{"formula": "c-C(CH2CH3)CH2CH2CHCH on CoSi2(110) with mixed Co/Si termination", "xc": "rev-vdW-DF2", "net adsorbate charge (Bader partitioning of the electron density) [e]": -0.66, "work function change upon adsorption at one adsorbate per 1.21 nm² [eV]": -0.72, "highest harmonic vibrational frequency of the adsorbate [cm⁻¹]": 3040}